Simulation summary

Crystal & Space group & Theory & Result \\
\hline
SrGeIrO6 & P312, #149 & HSE06 & mean atomic volume 13.4 Å^3/atom \\
Mn3FeC2 & Pm, #6 & r²SCAN & crystal density 6.67 g/cm3; formation energy with respect to competing phases 44 meV/atom; cohesion energy 4.94 eV/atom; density of states at the Fermi energy 0.42 per eV per atom \\